Task: estimate the r²SCAN result for luzonite-type In<sub>0.25</sub>Ga<sub>0.75</sub>N.
Answer: enthalpy of formation -0.5 eV per atom